Task: estimate the rVV10 result for C9H14F6N2O4 [P2_1].
Answer: ΔHf -0.78 eV/atom

Q: What does r2SCAN give for Cs2ScBr5 [P4/mmm]?
A: The ΔHf is -2.17 eV/atom.

Task: estimate the vdW-DF2 result for HfW2Se8 [P-3m1].
Answer: ΔHf -0.38 eV/atom

Task: estimate the r2SCAN result for SrZrTi2O7 [C2].
Answer: ΔHf -3.47 eV/atom